crystal, space group, case, method, remark, result
AlMe3 adsorbed on bare wurtzite ZnO(10-10), -, "coverage 0.75 per nm², intact", r2SCAN+rVV10, "not checked against measurements; at best metastable, as a reacted form is lower in r2SCAN+rVV10", Ead with ½ E(Al2Me6) as the gas-phase reference -1.93 eV
180-degree domain wall on (112̄0) in R3c-phase LiNb₀.₇₅₀Ta₀.₂₅₀O₃, -, "the Y wall, one random arrangement of 220 sites", r2SCAN+rVV10, -, cell length a (monodomain) 5.116 Å; unit-cell parameter c in the single-domain state 13.818 Å
gaseous WSF3, -, name: trifluorosulfidotungsten, ωB97X-D3(BJ), -, lowest Hirshfeld atomic spin density among the F atoms 0.04; highest Hirshfeld spin population among the fluorine atoms 0.05
"hydroxylated monoclinic HfO2(-111), with 2.3 terminal OH and 2.3 bridging OH per nm²", -, "surface Hf atom (bonded to 6 O, and to O of the adsorbate; 1.9 Å below the adsorbate-free surface's top heavy atom) beside the adsorbed product of the step O-Hf(NEt2)3* + H2O → O-Hf(NEt2)2(OH)* + HNEt2 (earlier: Hf(NEt2)4 binds at O-H and loses NEt2 as HNEt2), coverage 0.76 per nm²", PBEsol ΔSCF on r2SCAN+rVV10 geometries, "its lab check passed, but had no case like this; the product may have lower forms; less sure for a transition metal in a compound", ΔEB(Hf 4f7/2) relative to the substrate line -0.04 eV
"hydroxylated α-Al2O3(0001), with 15.3 bridging OH per nm²", -, "band of the bend of CH bonded to two C and Hf (the 7th highest in wavenumber of 8 such; one mode per cell) at the reacting site after the step O-H* + Hf(MeCp)2Me(OMe) → O-Hf(MeCp)2(OMe)* + CH4, 1.4 nm² cell", DFT (PBEsol), not checked against measurements; the product may have lower forms, "infrared intensity I⊥ (per cell, field perpendicular to the surface plane) 9.7 km/mol"
bare TiN(100), -, "reaction HfCp2Cl2 → Hf(C5H5)2Cl* + Cl* (HfCp2Cl2 = dichlorobis(cyclopentadienyl)hafnium), 1.16 nm² cell", r2SCAN+rVV10, this method missed its lab check on barriers, activation barrier from the adsorbed state 0.46 eV; TS energy relative to separated reactants -0.86 eV
Mg3Ru2, P4132, r2SCAN structure, hybrid DFT (HSE06), -, ρ₀λ product (constant mean free path approximation) 32.0 ×10⁻¹⁶ Ω m²
HfZrO4, Pc, "F on O's site next to Ga on Hf's site, polar orthorhombic phase, Hf and Zr in alternate (001) planes, charge 0, on the O site with 2 Hf at 2.04 to 2.13 Å and 1 Zr at 2.17 Å", DFT (r2SCAN), such values missed their lab check, "O 1s XPS binding energy shift from the pristine host (initial-state approximation, one atom 1.9 Å away from the defect center) 0.06 eV; O 1s XPS binding energy shift from the pristine host (initial-state approximation, one atom 2.0 Å away from the defect center) 0.10 eV; O 1s XPS binding energy shift from the pristine host (initial-state approximation, one atom 2.1 Å away from the defect center) 0.06 eV; O 1s XPS binding energy shift from the pristine host (initial-state approximation, one atom 2.6 Å away from the defect center) -0.27 eV; O 1s XPS binding energy shift from the pristine host (initial-state approximation, one atom 3.0 Å away from the defect center) 0.02 eV; O 1s XPS binding energy shift from the pristine host (initial-state approximation, one atom 3.1 Å away from the defect center) 0.09 eV"
4H-carborundum, #186, "Sn_C center, 4H polytype, hexagonal (h) C site, neutral, 1e20 defects/cm³", HSE06 (partly with r2SCAN force constants) + T-matrix and Boltzmann transport, "the same calculation in r2SCAN missed its lab check; from a small supercell, whose images affect the defect strongly", mean inverse phonon lifetime at 2 THz from the defect mass difference alone 1.3 ns⁻¹; mean inverse phonon lifetime at 3 THz from the defect mass difference alone 11 ns⁻¹; mean inverse phonon lifetime at 4 THz from the defect mass difference alone 77 ns⁻¹; mean inverse phonon lifetime at 6 THz from the defect mass difference alone 310 ns⁻¹; mean inverse phonon lifetime at 8 THz from the defect mass difference alone 79 ns⁻¹; mean inverse phonon lifetime at 12 THz from the defect mass difference alone 75 ns⁻¹
the gas-phase dissociation Mg(NH2)(NEt2) → Mg(NH2) + NEt2, -, -, r2SCAN-D4//ωB97X-D3(BJ), not checked against measurements, bond dissociation energy (BDE) at 0 K 2.77 eV
EtSH adsorbed on β-Si3N4(0001) with 6.0 NH2 and 6.0 NH per nm², -, "coverage 0.67 per nm², intact", CCSD(T)-corrected RPA+rSE//r2SCAN+rVV10, not checked against measurements, adsorbate binding energy Eb (more negative = stronger binding) -0.37 eV
CH₃CHCH₂* → CH₂CHCH₂* + H* on Mo(321), -, -, harmonic transition-state theory on rev-vdW-DF2, this method missed its lab check on barriers, "base-10 logarithm of the forward reaction rate constant in s⁻¹ at 200 °C 10.0; base-10 logarithm of the forward reaction rate constant in s⁻¹ at 300 °C 10.6; base-10 logarithm of the forward reaction rate constant in s⁻¹ at 400 °C 11.0; log10 of the reverse rate constant in s⁻¹ at 300 °C, per site at unit coverages 2.8; log10 of the reactive sticking probability at 300 °C 0.0"
amorphous In-Ga-Zn-O (In:Ga:Zn = 2:1:1), -, "36 In atoms, defect-free, quenched sample 5", r2SCAN with semicore states, "such values missed their lab check, which had only other elements; a learned potential made the glass", mean abs(C_Q) of In-115 over all sites 220 MHz; ¹¹⁵In QCC C_Q (mean magnitude over the 4 atoms with an oxygen coordination number of 4) 328 MHz; ¹¹⁵In QCC C_Q (mean magnitude over the 17 atoms with an oxygen coordination number of 5) 224 MHz; ¹¹⁵In QCC C_Q (mean magnitude over the 15 atoms with an oxygen coordination number of 6) 187 MHz
Rh(111) with 1.0 Br per nm² on its terrace, -, "etch step *RhBr + *Br → RhBr2(g) (the Rh is an adatom, and takes Br from the terrace), 0.99 nm² cell", RPBE//r2SCAN+rVV10, not checked against measurements; its electronic state is in doubt; r2SCAN+rVV10's magnetism here may be an artefact, surface reaction energy before product desorption -0.23 eV
amorphous InGaZnO4 (cooled at 3 K/ps), -, "Zn atom (bonded to 4 O at 1.91 to 2.01 Å) (the higher in coupling of 2 such), defect-free, quenched sample 8", r2SCAN with semicore states, such values missed their lab check; a learned potential made the glass, ⁶⁷Zn NMR quadrupolar coupling parameter C_Q 17.9 MHz
gaseous CoF(CO), -, name: carbonylfluorocobalt, r2SCAN-D4//ωB97X-D3(BJ), not checked against measurements, first vertical ionization energy 9.68 eV; adiabatic ionisation energy 9.33 eV; adiabatic electron affinity 1.76 eV